Computed values

Within r2SCAN, an O atom (bonded to 2 Ga and 1 Zn; 2.62 Å from the defect) at an O vacancy holding one H (charge -1; as H on metal; the missing O was bonded to 2 Ga and 1 Zn; nearest metals Ga at 1.4 Å, Zn at 1.8 Å, Ga at 2.2 Å, Ga at 3.1 Å and Ga at 3.2 Å) in Ga-Zn-O in the amorphous phase (Ga:Zn at. ratio 2:1) (remark: such values missed their lab check; a learned potential made the glass; metals trap two of the electrons) is found to have an electric quadrupole coupling constant C_Q of the O-17 nucleus of 4.39 MHz and a quadrupolar asymmetry of 0.52. An O atom (bonded to 4 In at 2.19 to 2.39 Å) in In-Zn-O in the amorphous phase (In:Zn at. ratio 2:1) (undefected host, quenched structure no. 3) was studied in HSE06 on r2SCAN geometries (remark: such values missed their lab check; a learned potential made the glass), where its electric quadrupole coupling constant C_Q of the O-17 nucleus equals -3.17 MHz.